Calculated properties

crystal & space group & case & method & result \\
\hline
B2 PdAl & Pm3̄m & +0.5% uniaxial strain along [111] & r2SCAN & theoretical VBM–CBM gap 0.00 eV \\
C₂Cl₄N₃P & Cmcm & at 0.5 GPa & LDA & mean atomic volume 16.4 Å³/atom \\
Cu₅Zn₄In & P4/mmm & +0.8% uniaxial strain along [110] & MACE-MPA-0 (machine-learned potential) & strain energy 0.271 meV/atom; axial stress under uniaxial loading (tensile positive) 0.783 GPa \\
LaRu₁₂ & I4/mmm & on the lattice of LaFe12 & HSE06 & theoretical VBM–CBM gap 0.00 eV \\
Bi₅As₄Te & Immm & - & PBEsol & mean atomic volume 27.5 Å³/atom \\
LaMnRuP₂ & C2 & - & r2SCAN & average DOS within approximately ±0.4 eV of the Fermi level 0.629 states/eV per atom; energy relative to the ordered I4̄m2 structure -19.80 meV/atom \\
Cs₂PdTeO₆ & P3̄m1 & - & LDA & mean atomic volume 17.8 Å³/atom \\
B₄P₂BiSb & P3m1 & - & PET-OMAD-S (machine-learned potential) & elastic modulus C44 67.32 GPa; VRH Poisson's ratio 0.221; polycrystalline longitudinal sound velocity 6.217 km s⁻¹; aggregate shear-wave velocity VS 3.720 km s⁻¹; Debye temperature ΘD from the average sound velocity 496.0 K \\